Calculations on a pair made of substitutional Sc on the Hf site and substitutional Ti on the Hf site in HZO (HfZrO₄) [Pc, no. 7] (polar orthorhombic phase, Hf and Zr in alternate (001) planes, charge -1, atom: Sc with 7 O at 2.05 to 2.34 Å, part of the defect) with PBEsol ΔSCF on r²SCAN geometries (remark: such values missed their lab check, which had only other elements) yield a Sc 2p binding energy minus that of scandium substituting for hafnium in charge state -1 of 0.07 eV.
Calculations on a pair made of substitutional O on the C site and substitutional Sc on the Si site in 4H-silicon carbide [P6₃mc, no. 186] (4H polytype, charge -1, on the C site with 4 Si at 1.88 to 1.90 Å and the Si site with 4 C at 1.88 to 1.89 Å, atom: Sc with 1 O at 2.11 Å and 3 C at 2.12 to 2.28 Å, part of the defect) with r²SCAN ΔSCF (remark: such values missed their lab check, which had only other elements) yield a Sc 2p binding energy minus that of scandium substituting for silicon in charge state -1 of 0.06 eV, an initial-state term of ΔE_B(Sc 2p) (reference: Sc on the Si site, defect charge -1) of 0.43 eV and a final-state screening term in ΔE_B(Sc 2p) relative to Sc_Si(q = -1) of -0.37 eV.
With HSE06 ΔSCF on r²SCAN geometries, we obtain for a pair made of substitutional In on the Ga site and substitutional Sc on the Ga site in wurtzite gallium(III) nitride [P6₃mc, no. 186] (charge 0, atom: Sc with 4 N at 2.05 to 2.07 Å, part of the defect) (remark: such values missed their lab check, which had only other elements) a Sc 2p binding energy minus that of scandium substituting for gallium in charge state 0 of -0.06 eV.